DFT results

Within r2SCAN-D4//ωB97X-D3(BJ), the gas-phase dissociation BH2I → BHI + H (remark: not checked against measurements) is found to have a bond dissociation energy D_0 of 4.19 eV.

CuSe in No. 63 (r2SCAN-relaxed structure, a < b < c) was studied in PBEsol + Boltzmann transport with a constant mean free path (remark: the same calculation in r2SCAN missed its lab check; a component's sign depends on the scattering that is assumed; so anisotropic that a polycrystal's value can lie far from the mean), where its ordinary R_H (B ∥ a, B → 0, 295 K) equals 0.854 ×10⁻¹⁰ m³/C, its ordinary low-field Hall coefficient R_H for B ∥ b at 295 K (negative for electrons) equals 8.65 ×10⁻¹⁰ m³/C, its low-field ordinary Hall coefficient R_H at 295 K for B ∥ c equals 7.64 ×10⁻¹⁰ m³/C and its directionally averaged low-field Hall coefficient R_0 at T = 295 K equals 5.71 ×10⁻¹⁰ m³/C.

Within transition-state theory on rev-vdW-DF2//r2SCAN+rVV10, the reaction [C11H19O2]* + Hf(NMe2)4 → NMe2* + [C11H19O2]Hf(NMe2)3 (Hf(NMe2)4 = tetrakis(dimethylamido)hafnium) at a full inhibitor layer of 2,2,6,6-tetramethyl-3,5-heptanedione (enol) (bound by Hthd + NH2* → C11H19O2* + NH3; 1.7 per nm²) on a-Si3N4 surface bearing 4.3 NH2 groups and 4.3 NH groups per nm² (10 Pa gas pressure, 1.16 nm² cell) (remark: not checked against measurements; from a constrained structure, not a true saddle; its edge-sharing tetrahedra may be unusually reactive; one patch of a glass that a learned potential made; the final products' energy is unknown; the slab has a lower form; with estimated vibrations) is found to have a log10 of the net rate per site in s⁻¹ at 150 °C, for this reaction in the absence of competing ones of -85.4, a log10 of the net rate per site in s⁻¹ at 250 °C, for this reaction in the absence of competing ones of -70.4 and a log10 of the net rate per site in s⁻¹ at 350 °C, for this reaction in the absence of competing ones of -60.2.

Within scalar-relativistic Hartree-Fock, a free pair of neutral bromine and yttrium atoms (lowest state found, impact parameter b = 0, vs. E_cm) (remark: not checked against measurements) is found to have a distance of closest approach at 1000 eV of 0.627 Å and a distance of closest approach at 3000 eV of 0.4461 Å.

Within DFT-r2SCAN, Ru in No. 194 (compressive loading in the [2-1-10] direction, uniaxial stress state) is found to have a transverse strain perpendicular to the loading direction and to [0001] at 0.8% compressive strain of 0.2 %, a transverse strain perpendicular to the loading direction and to [0001] at 2% compressive strain of 0.5 %, a transverse strain perpendicular to the loading direction and to [0001] at 4% compressive strain of 1.1 %, a transverse strain perpendicular to the loading direction and to [0001] at 6% compressive strain of 1.7 %, a transverse strain perpendicular to the loading direction and to [0001] at 8% compressive strain of 2.4 % and a transverse strain perpendicular to the loading direction and to [0001] at 10% compressive strain of 3.1 %.

An In atom (neighbours O at 2.05, 2.08 and 2.08 Å; nearest metal In at 3.21 Å; 3.77 Å from the defect) with the most spin in its sphere at an O vacancy holding one H (charge 0; as H on metal; the missing O was bonded to 3 In; nearest metals In at 2.1 Å, In at 2.1 Å, In at 3.1 Å, In at 3.7 Å and Ga at 3.7 Å) in amorphous In-Ga-Zn-O (In:Ga:Zn = 10:1:1) was studied in DFT-r2SCAN (remark: a learned potential made the glass; it may ionize in a larger cell; this form is never the stable one in HSE06), where its spin-up minus spin-down s-electron count in the atomic PAW sphere equals 0.150 electrons, its on-site p spin magnetisation within the PAW radius equals 0.066 electrons and its d component of the site-projected spin magnetisation (PAW sphere) equals 0.000 electrons.

Within ωB97M-V without VV10//ωB97X-D3(BJ), gaseous pyridazine is found to have a dipole moment of 4.23 D and a static isotropic electronic polarizability α_iso of 8.68 Å³.

scission of chemisorbed Ni(CO) into adsorbed Ni and adsorbed CO on Si-terminated NiSi2(111) was studied in r2SCAN+rVV10//rev-vdW-DF2 (remark: the same calculation in rev-vdW-DF2 missed its lab check; no saddle was found on the path), where its proposed-path barrier height above the adsorbed initial state equals 1.49 eV.

Within r2SCAN+rVV10, a single Cu adatom on Rh(111) (remark: this method missed its lab check on barriers; the slab's magnetism may be an artefact) is found to have a ΔE_hop, easy direction of 0.120 eV.

[In(C3H4N2)(OH)(H2O)4]2+ (solvent: water) (octahedral, singlet, ligand bound by 1 ring N, protonated at ring N; ligand, in any protonation state: imidazole) was studied in ωB97M-V/SMD//B3LYP-D4 with no outer waters, where its intrinsic atomic orbital partial charge on indium equals 1.62 e, its intrinsic atomic orbital charge on the imidazole ligand equals 0.32 e, its average intrinsic atomic orbital (IAO) charge per coordinated water molecule equals 0.17 e, its partial charge on the hydroxide ligand from intrinsic atomic orbital analysis equals -0.60 e and its charge of the most positive hydrogen atom in the intrinsic atomic orbital basis equals 0.440 e.

A surface Mo atom (bonded to O and 10 Mo, and to N of the adsorbate; 1.0 Å below the adsorbate-free surface's top heavy atom) beside intact adsorbed SiMe2(NMe2)2 on p(2×1)-O/Mo(110) (0.5 ML, threefold hollow) (coverage = 0.89/nm2) was studied in r2SCAN on r2SCAN+rVV10 geometries, where its Bader atomic charge q(Mo) in the electronic ground state equals 0.52 e and its Bader atomic charge q(Mo) in the core-hole final state, hole charge counted equals 0.08 e.

Within DFT-r2SCAN, silicon replacing nickel at a Σ5 (310)[001] symmetrical tilt boundary in CsCl-structured NiAl (1.29 at/nm² of solute) (remark: not checked against measurements) is found to have a lowest segregation energy relative to the same kind of site in bulk NiAl (negative if bound) of -1.57 eV.